Within r2SCAN+rVV10, Mn3V6TiZr2 [Immm] (-0.5% uniaxial strain along [001]) is found to have an electronic DOS in a window of about ±0.4 eV centered on the Fermi energy of 0.981 states/eV per atom.
Within DFT (PBEsol), Fe2RhIr5Zr8 [Cm] is found to have an E_form of -0.6 eV atom⁻¹.
Within DFT (PBEsol), InNiTlF6 [P312] (remark: doubtful: two programs disagree under PBEsol; without LO-TO splitting) is found to have a highest optical phonon frequency at Γ of 457 1/cm.
Within r2SCAN meta-GGA, MgBa2F6 [I4/mmm] (+1.5% shear strain between [001] and [100]) is found to have a theoretical smallest direct gap of 7.633 eV.
Within DFT (PBEsol), Zn2Co3Nb2 [R-3m] (spins ferromagnetic) is found to have an a of 4.179 angstrom, a c of 18.97 angstrom, a D_calc of 8.563 g cm⁻³ and a mean nearest-neighbor separation of 2.434 angstrom.
Within v2-sregTM, Ni5FeAs [P4/mmm] (at 7.5 GPa) is found to have an electronic DOS in a window of about ±0.2 eV centered on the Fermi energy of 0.432 states/eV per atom, a DOS spin polarization near EF of -15.00 % and a maximum local spin moment of 3.071 μB.
Hf4Si2CP [P-3m1] was studied in revTPSS, where its electronic DOS in a window of about ±0.2 eV centered on the Fermi energy equals 0.412 states/eV per atom.
perovskite-type Rh3CeB was studied in DFT (PBEsol), where its E_form equals -0.7 eV atom⁻¹.
Within DFT (PBEsol), MnN [I4/mmm] is found to have a mean atomic volume of 9 Å³ per atom.
Within r2SCAN+rVV10, SnSb2O6 [C2/c] is found to have an E_form of -1.6 eV atom⁻¹.
Within r2SCAN meta-GGA, Sn2NiCo4Au [Amm2] is found to have an electronic DOS in a window of about ±0.2 eV centered on the Fermi energy of 0.758 states/eV per atom, a DOS spin polarization near EF of -48.11 % and a maximum local spin moment of 1.423 μB.
Within SCAN, Zn2Cu4MnMg [P4/mmm] is found to have an electronic DOS in a window of about ±0.4 eV centered on the Fermi energy of 0.304 states/eV per atom and a maximum local spin moment of 3.948 μB.
MgGeIn2Ga2O8 [Cm] was studied in HSE06 hybrid DFT, where its theoretical smallest direct gap equals 3.315 eV.
PtLa4Se3 [Cmmm] (-1% uniaxial strain along [010]) was studied in DFT (PBEsol), where its theoretical bandgap equals 0.0 eV.
Sr2NCl [R-3m] (on the lattice of Ca2NCl) was studied in DFT (PBEsol), where its min. optical phonon freq. at Γ (imag. as negative) equals 143.7 1/cm.
Sc2Al3SiGe [P-1] (+3% biaxial strain in the (001) plane) was studied in r2SCAN meta-GGA, where its longest center-to-vertex distance in the Ge coordination polyhedron equals 2.986 angstrom and its lattice strain Δd/d0 of the (001) planes equals -1.423 %.